We ran r2SCAN+rVV10+SOC on LiSc2In (Cmcm) and found that its electronic density of states near the Fermi level (within about 0.2 eV) is 0.859 states/eV per atom.
We ran HSE06 on Nb2WS2Se4 (P3m1) and found that its electronic density of states near the Fermi level (within about 0.2 eV) is 0.440 states/eV per atom.
We ran PBEsol on SrMgO2 (P3121) and found that its lowest ω_opt(Γ) (< 0 if imaginary) is 54.18 1/cm, its relative permittivity εr (electronic contribution, averaged over directions) is 3.409, its static refractive index n(0) averaged over directions is 1.846 and its birefringence (ne − no) is 0.012.
We ran rVV10 on NaGaTe2 (I4/mcm) and found that its average volume per atom is 29.5 A^3/atom.
We ran r2SCAN on Pt4Ir (I4/m) and found that its average volume per atom is 15.1 A^3/atom.
We ran PBEsol on Zr2FeLiO6 (R3) and found that its average volume per atom is 11.4 A^3/atom.
We ran PBEsol on Mo4HfSc (F-43m) (under 10 GPa) (remark: without LO-TO splitting) and found that its highest-frequency Γ mode without LO–TO splitting is 366 1/cm.
When MgAuCsTe2 (Cmme) ((010) in-plane biaxial strain of +3%, no out-of-plane cell relaxation) is calculated with WC, the calculated band gap Eg is 2.00 eV.
We ran r2SCAN+rVV10 on TiNiSi (P-62m) and found that its electronic density of states near the Fermi level (within about 0.2 eV) is 0.577 states/eV per atom.
When IrLaGe (P4/nmm) is calculated with PBEsol, the average volume per atom is 21.3 A^3/atom.
When ordered RbAgSe0.5Te0.5 (P-6m2) is calculated with r2SCAN+D3(BJ) (remark: doubtful: it includes the strain energy of another functional's geometry), the formation energy per atom is -0.76 eV/atom.
When CsCl-type RuSc is calculated with PBEsol, the electronic density of states near the Fermi level (within about 0.4 eV) is 0.922 states/eV per atom, the Hill-averaged shear modulus GH is 58.04 GPa, the E_Hill is 155.0 GPa, the c11 is 260.8 GPa, the c12 is 104.3 GPa and the c44 is 47.44 GPa. In experiments on it, the Young's modulus is 155 GPa (B2).
When Hf3ZrC2N2 (P-6m2) is calculated with SevenNet-l3i5 (machine-learned potential), the formation energy per atom is -1.26 eV/atom.
When GaAg3P2O8 (C2/m) is calculated with PBEsol, the average volume per atom is 11.8 A^3/atom.
We ran MACE-MPA-0 (machine-learned potential) on TaRuVO6 (P42nm) (remark: without LO-TO splitting) and found that its highest-frequency Γ mode without LO–TO splitting is 752 1/cm.
We ran vdW-DF on Sn4In4AgCu (Amm2) and found that its formation energy per atom is 0.12 eV/atom.
We ran HSE06 on CuAuCaSi2 (I-4m2) and found that its calculated band gap Eg is 0.00 eV.
When PbAgP (R3m) is calculated with PBEsol, the average volume per atom is 28.8 A^3/atom.
When 2H-tungsten ditelluride is calculated with r2SCAN+rVV10, the average volume per atom is 25.8 A^3/atom.
We ran PET-OMat-S (machine-learned potential) on CdHgSTe (Cm) and found that its formation energy per atom is -0.31 eV/atom.
We ran HSEsol on RaLi4Sb2 (R-3m) and found that its calculated lowest direct bandgap is 1.516 eV, its harmonic average of the effective mass of holes over crystal directions is 0.339 m_e, its Hill-averaged shear modulus GH is 24.47 GPa, its E_Hill is 58.23 GPa, its c11 is 72.20 GPa and its c12 is 13.15 GPa.
We ran HSE06 on Ca4GeTe5 (I4/mmm) and found that its calculated band gap Eg is 1.51 eV.
When ordered In0.8Al0.2Sb0.2P0.8 (Imm2) is calculated with PBEsol, the Vickers hardness (empirical model) is 4.766 GPa, the polycrystalline longitudinal sound velocity is 4.754 km s⁻¹, the vt (polycrystal) is 2.596 km s⁻¹ and the Debye temperature from elastic constants is 291.1 K.
When silicon ditelluride (I-42d) (-1.6% strain applied along the [001] axis) is calculated with LDA (remark: doubtful: it relaxed to a cell whose proportions differ from the given one's by over 8%), the strain energy per atom is -0.051 meV/atom and the uniaxial stress (tension positive) is -0.028 GPa.